{"formula": "MnZnGe", "sg": "I4/mmm", "xc": "r²SCAN", "average volume per atom [Å³ per atom]": 14.7}
{"formula": "In2AlGaSe4", "sg": "Cm", "xc": "r²SCAN", "average volume per atom [Å³ per atom]": 27.6}
{"formula": "Cd5Sn3Se8", "sg": "R-3m", "case": "+1.5% biaxial strain in the (0001) plane", "xc": "r²SCAN+SOC", "electronic density of states near the Fermi level (within about 0.4 eV) [states/eV per atom]": 0.137}
{"formula": "CaZnO2", "sg": "R-3m", "xc": "LDA", "average volume per atom [Å³ per atom]": 15.1}